Crystal & Symmetry & Functional & Remark & Result \\
\hline
Co8Cu & I4/mmm & SevenNet-l3i5 (machine-learned potential) & - & shear modulus (VRH average) 66.59 GPa; E_VRH 175.5 GPa; elastic stiffness coefficient c11 279.6 GPa; elastic stiffness coefficient c12 60.79 GPa; elastic stiffness coefficient c13 140.9 GPa; elastic stiffness coefficient c33 201.3 GPa \\
Pd2Pt7AuAg & Cm & PET-OMat-S (machine-learned potential) & - & shear modulus (VRH average) 44.43 GPa; E_VRH 124.0 GPa; highest Γ-point phonon frequency of the simulation cell 182.6 cm⁻¹; ΔH_mix relative to Pd2Au8Ag (C2/m) and Pd2Pt8Ag (C2/m) 21.07 meV atom⁻¹; Poisson's ratio from the Hill-averaged bulk and shear moduli 0.396; longitudinal wave speed c_L in a polycrystal 3.796 km/s \\
HfZrTi2S4Se4 & C2/m & HSE06+D3(BJ) & - & shear modulus (VRH average) 35.63 GPa; E_VRH 85.25 GPa; highest Γ-point phonon frequency of the simulation cell 360.5 cm⁻¹; Poisson's ratio from the Hill-averaged bulk and shear moduli 0.196 \\
CdGa4Bi4S & R3m & PET-OMAD-S (machine-learned potential) & - & shear modulus (VRH average) 16.60 GPa; E_VRH 44.05 GPa; elastic stiffness coefficient c11 68.53 GPa; elastic stiffness coefficient c12 31.37 GPa; elastic stiffness coefficient c13 26.13 GPa; elastic stiffness coefficient c33 76.35 GPa \\
Au3Ag2In & P-6m2 & SevenNet-l3i5 (machine-learned potential) & - & shear modulus (VRH average) 8.07 GPa; E_VRH 23.54 GPa; elastic stiffness coefficient c11 101.7 GPa; elastic stiffness coefficient c12 92.58 GPa; elastic stiffness coefficient c13 82.12 GPa; elastic stiffness coefficient c33 124.4 GPa \\
Cu2AsSe2S & Cmc21 & PET-OMat-S (machine-learned potential) & - & shear modulus (VRH average) 14.59 GPa; E_VRH 39.72 GPa; Poisson's ratio from the Hill-averaged bulk and shear moduli 0.361; longitudinal wave speed c_L in a polycrystal 3.737 km/s; v_t (polycrystal) 1.741 km/s; Θ_D (elastic) 206.6 K \\
Ca4BiTe2I & I4/mmm & PET-MAD-S 1.6 (machine-learned potential) & - & shear modulus (VRH average) 22.83 GPa; E_VRH 56.44 GPa; elastic stiffness coefficient c11 84.80 GPa; elastic stiffness coefficient c12 15.08 GPa; elastic stiffness coefficient c13 14.18 GPa; elastic stiffness coefficient c33 66.29 GPa \\
TaPd9In2 & I4/mmm & MACE-MPA-0 (machine-learned potential) & - & shear modulus (VRH average) 65.58 GPa; E_VRH 172.9 GPa; elastic stiffness coefficient c11 259.7 GPa; elastic stiffness coefficient c12 92.35 GPa; elastic stiffness coefficient c13 126.6 GPa; elastic stiffness coefficient c33 220.1 GPa \\
MgFeAlO4 & Imma & r2SCAN & not the ground state & shear modulus (VRH average) 95.22 GPa; E_VRH 245.8 GPa; largest on-site spin moment 3.885 μB; Poisson's ratio from the Hill-averaged bulk and shear moduli 0.290; longitudinal wave speed c_L in a polycrystal 8.854 km/s; v_t (polycrystal) 4.812 km/s \\
PbSnPo2 & R-3m & PBEsol & - & shear modulus (VRH average) 26.50 GPa; E_VRH 66.03 GPa; elastic stiffness coefficient c11 77.09 GPa; elastic stiffness coefficient c12 18.84 GPa; elastic stiffness coefficient c13 33.72 GPa; elastic stiffness coefficient c33 63.02 GPa \\
Ca2PbI6 & P-31m & MACE-MPA-0+D3(BJ) (machine-learned potential) & - & shear modulus (VRH average) 5.59 GPa; E_VRH 14.57 GPa; elastic stiffness coefficient c11 30.22 GPa; elastic stiffness coefficient c12 10.30 GPa; elastic stiffness coefficient c13 6.47 GPa; elastic stiffness coefficient c33 13.88 GPa \\
Lu3Te2SeH3 & R32 & PET-OMAD-S (machine-learned potential) & - & shear modulus (VRH average) 40.34 GPa; E_VRH 100.3 GPa; highest Γ-point phonon frequency of the simulation cell 1065 cm⁻¹; ΔH_mix relative to LuTeH (P-6m2) and LuSeH (P-6m2) 23.64 meV atom⁻¹; Poisson's ratio from the Hill-averaged bulk and shear moduli 0.243; longitudinal wave speed c_L in a polycrystal 3.551 km/s \\
La2P2SeS & Pnma & PET-OMAD-S+D3(BJ) (machine-learned potential) & - & shear modulus (VRH average) 25.67 GPa; E_VRH 66.80 GPa; highest Γ-point phonon frequency of the simulation cell 399.7 cm⁻¹; ΔH_mix relative to LaPS (Pnma) and LaPSe (Pnma) 16.42 meV atom⁻¹; Poisson's ratio from the Hill-averaged bulk and shear moduli 0.301; longitudinal wave speed c_L in a polycrystal 4.044 km/s \\
SrCaPt2SiGe5 & Amm2 & MACE-MPA-0 (machine-learned potential) & - & shear modulus (VRH average) 27.27 GPa; E_VRH 73.05 GPa; highest Γ-point phonon frequency of the simulation cell 298.5 cm⁻¹; ΔH_mix relative to Sr2Pt2SiGe5 (Amm2) and Ca2Pt2SiGe5 (Amm2) -0.088 meV atom⁻¹; Poisson's ratio from the Hill-averaged bulk and shear moduli 0.339; longitudinal wave speed c_L in a polycrystal 3.889 km/s \\
LaAgSeTe & P21/c & PBEsol & - & shear modulus (VRH average) 27.04 GPa; E_VRH 70.22 GPa; Poisson's ratio from the Hill-averaged bulk and shear moduli 0.299 \\
Pt2NiCuAl6 & P3m1 & MACE-MPA-0 (machine-learned potential) & - & shear modulus (VRH average) 69.26 GPa; E_VRH 178.1 GPa; elastic stiffness coefficient c11 218.2 GPa; elastic stiffness coefficient c12 93.09 GPa; elastic stiffness coefficient c13 88.06 GPa; elastic stiffness coefficient c33 275.9 GPa \\
SrCd6Ag4 & P-6m2 & PET-OMat-S (machine-learned potential) & - & shear modulus (VRH average) 6.33 GPa; E_VRH 18.26 GPa; elastic stiffness coefficient c11 58.76 GPa; elastic stiffness coefficient c12 52.66 GPa; elastic stiffness coefficient c13 44.13 GPa; elastic stiffness coefficient c33 69.95 GPa \\
Zr3MoN6 & Cmc21 & PET-OMat-S (machine-learned potential) & - & shear modulus (VRH average) 76.56 GPa; E_VRH 199.8 GPa; highest Γ-point phonon frequency of the simulation cell 868.8 cm⁻¹; Poisson's ratio from the Hill-averaged bulk and shear moduli 0.305; longitudinal wave speed c_L in a polycrystal 6.744 km/s; v_t (polycrystal) 3.572 km/s \\
YRhAl5 & P4/mmm & PET-OMat-S (machine-learned potential) & - & shear modulus (VRH average) 65.66 GPa; E_VRH 158.8 GPa; elastic stiffness coefficient c11 188.4 GPa; elastic stiffness coefficient c12 31.61 GPa; elastic stiffness coefficient c13 49.72 GPa; elastic stiffness coefficient c33 181.5 GPa \\
CoPdNi & C2/m & EAM (force field) & - & shear modulus (VRH average) 49.36 GPa; E_VRH 134.5 GPa; Poisson's ratio from the Hill-averaged bulk and shear moduli 0.363; longitudinal wave speed c_L in a polycrystal 4.809 km/s; v_t (polycrystal) 2.232 km/s; Θ_D (elastic) 322.3 K \\
SrLaCu2Ga12 & I4/mmm & SevenNet-l3i5 (machine-learned potential) & - & shear modulus (VRH average) 14.86 GPa; E_VRH 41.39 GPa; highest Γ-point phonon frequency of the simulation cell 222.1 cm⁻¹; ΔH_mix relative to SrCuGa6 (P4/mmm) and LaCuGa6 (P4/mmm) 0.128 meV atom⁻¹; Poisson's ratio from the Hill-averaged bulk and shear moduli 0.392; longitudinal wave speed c_L in a polycrystal 3.626 km/s \\
Ir5Pt & P4/mmm & PET-MAD-S 1.6 (machine-learned potential) & - & shear modulus (VRH average) 161.2 GPa; E_VRH 403.8 GPa; elastic stiffness coefficient c11 500.3 GPa; elastic stiffness coefficient c12 136.1 GPa; elastic stiffness coefficient c13 180.1 GPa; elastic stiffness coefficient c33 449.1 GPa \\
In2Te5 & C2/m & rVV10 & - & shear modulus (VRH average) 11.75 GPa; E_VRH 29.89 GPa; Poisson's ratio from the Hill-averaged bulk and shear moduli 0.272 \\
In3GaN4 & I-42m & GFN1-xTB (tight binding) & - & shear modulus (VRH average) 35.18 GPa; E_VRH 92.29 GPa; elastic stiffness coefficient c11 115.5 GPa; elastic stiffness coefficient c12 65.76 GPa; elastic stiffness coefficient c13 64.58 GPa; elastic stiffness coefficient c33 115.0 GPa \\
K2PtI3Br & Amm2 & MACE-MPA-0+D3(BJ) (machine-learned potential) & - & shear modulus (VRH average) 7.32 GPa; E_VRH 18.15 GPa; highest Γ-point phonon frequency of the simulation cell 204.9 cm⁻¹; ΔH_mix relative to K2PtBr4 (P4/mmm) and K2PtI4 (P4/mmm) -4.798 meV atom⁻¹; Poisson's ratio from the Hill-averaged bulk and shear moduli 0.239; longitudinal wave speed c_L in a polycrystal 2.187 km/s \\
Pt2Pd3Zn2 & C2/m & MACE-MPA-0 (machine-learned potential) & - & shear modulus (VRH average) 47.96 GPa; E_VRH 130.9 GPa; Poisson's ratio from the Hill-averaged bulk and shear moduli 0.365; longitudinal wave speed c_L in a polycrystal 4.124 km/s; v_t (polycrystal) 1.901 km/s; Θ_D (elastic) 258.4 K \\
ZrGeO4 & I41/amd & MACE-MPA-0+D3(BJ) (machine-learned potential) & - & shear modulus (VRH average) 79.38 GPa; E_VRH 210.2 GPa; elastic stiffness coefficient c11 344.2 GPa; elastic stiffness coefficient c12 74.61 GPa; elastic stiffness coefficient c13 141.6 GPa; elastic stiffness coefficient c33 418.0 GPa \\
Cs2K2ZnBi2 & R-3m & r2SCAN & - & shear modulus (VRH average) 5.72 GPa; E_VRH 14.58 GPa; elastic stiffness coefficient c11 19.35 GPa; elastic stiffness coefficient c12 7.40 GPa; elastic stiffness coefficient c13 3.40 GPa; elastic stiffness coefficient c33 30.08 GPa \\
Rb2PdCl3I & Amm2 & PET-OMat-S (machine-learned potential) & - & shear modulus (VRH average) 5.42 GPa; E_VRH 13.66 GPa; Poisson's ratio from the Hill-averaged bulk and shear moduli 0.261; longitudinal wave speed c_L in a polycrystal 2.262 km/s; v_t (polycrystal) 1.287 km/s; Θ_D (elastic) 127.8 K \\
B2NP & Pmc21 & PET-OMAD-S (machine-learned potential) & - & shear modulus (VRH average) 197.7 GPa; E_VRH 456.6 GPa; Poisson's ratio from the Hill-averaged bulk and shear moduli 0.155; empirically predicted hardness H_V 29.85 GPa; longitudinal wave speed c_L in a polycrystal 12.27 km/s; v_t (polycrystal) 7.840 km/s \\
Rh3Ni7 & C2/m & MACE-MPA-0 (machine-learned potential) & - & shear modulus (VRH average) 94.44 GPa; E_VRH 246.9 GPa; Poisson's ratio from the Hill-averaged bulk and shear moduli 0.307; longitudinal wave speed c_L in a polycrystal 5.853 km/s; v_t (polycrystal) 3.088 km/s; Θ_D (elastic) 448.2 K \\
Sr3Pd3GaSn2 & Amm2 & PET-OMAD-S (machine-learned potential) & - & shear modulus (VRH average) 26.64 GPa; E_VRH 70.00 GPa; highest Γ-point phonon frequency of the simulation cell 162.7 cm⁻¹; ΔH_mix relative to SrPdGa (P-62m) and SrPdSn (P-62m) 6.622 meV atom⁻¹; Poisson's ratio from the Hill-averaged bulk and shear moduli 0.314; longitudinal wave speed c_L in a polycrystal 3.704 km/s \\